We ran PET-OMat-S (machine-learned potential) on NbRuNiSi2 in I-4m2, tetragonal and found that its elastic constant C44 is 56.27 GPa, its Poisson's ratio (Hill average) is 0.347, its longitudinal speed of sound in a polycrystal is 6.141 km/s, its transverse speed of sound in a polycrystal is 2.973 km/s and its elastic Debye temperature is 412.3 K. We ran SevenNet-0 (machine-learned potential) on LuTaS4 in P-4m2 and found that its elastic constant C44 is 14.98 GPa.